{"compound": "orthorhombic perovskite BaPbO3", "system": "started as C2/m", "method": "AM05", "relative energy vs. the Imma polymorph [meV/atom]": 0.00}
{"compound": "orthorhombic BaSnO3", "space_group": "Imma", "system": "started as Pnma", "method": "rigid-ion Morse (force field)", "relative energy vs. the Imma polymorph [meV/atom]": 0.00}
{"compound": "α-quartz SiO2", "space_group": "P3221", "method": "rSCAN", "remark": "doubtful: it includes the strain energy of another functional's geometry", "relative energy vs. the Imma polymorph [meV/atom]": -15.52}
{"compound": "rhombohedral YAlSe3", "space_group": "R-3c", "method": "PET-OMat-S+D3(BJ) (machine-learned potential)", "relative energy vs. the Imma polymorph [meV/atom]": 9.36}